Computed values

clean GaAs(111)A-2×2, neutral Be atom on Ga's site, 1.66 nm² cell
functional: HSE06-D3(BJ)//r2SCAN+rVV10
remark: r2SCAN+rVV10 missed its lab check; a carrier lies partly on the slab's underside; its electronic state is in doubt
segregation energy to the first atomic layer from the fifth (negative values favor segregation): 0.10 eV
segregation energy, E(atomic layer 3) − E(atomic layer 5): -0.04 eV

clean InP(111)A-2×2, neutral Ga atom on In's site, 1.80 nm² cell
functional: ωB97M-V//r2SCAN+rVV10
remark: r2SCAN+rVV10 missed its lab check
segregation energy to the first atomic layer from the fifth (negative values favor segregation): 0.02 eV
segregation energy, E(atomic layer 3) − E(atomic layer 5): -0.02 eV

pristine (112̄0) facet of AlN, neutral Be atom on Al's site, periodic cell with a 1.07 nm² cross section
functional: RPBE//r2SCAN+rVV10
remark: r2SCAN+rVV10 missed its lab check; includes a rearrangement of the surface
ΔE_seg from layer 5 to the surface layer (negative = favourable): -1.16 eV
segregation energy from the fifth atomic layer to the second atomic layer (negative if favourable): -0.29 eV
ΔE_seg from layer 5 to layer 3 (negative = favourable): 0.03 eV
segregation energy from the fifth atomic layer to the fourth atomic layer (negative if favourable): -0.10 eV